Computed values

CdHg4Te5 (Imm2) | GGA-PBEsol | formation energy: -0.19 eV per atom